[WC] orthorhombic BiSbOSe2 (#36) (remark: doubtful: it includes the strain energy of another functional's geometry): heat of formation = -0.56 eV/atom
[AM05] hexagonal Cs6AgAuS2 (#187): heat of formation = -0.65 eV/atom
[GGA-PBEsol] orthorhombic Gd2Cu2AlGa5 (#38): heat of formation = -0.51 eV/atom
[MACE-MPA-0 (machine-learned potential)] monoclinic ZrW2VC4 (#12): heat of formation = -0.31 eV/atom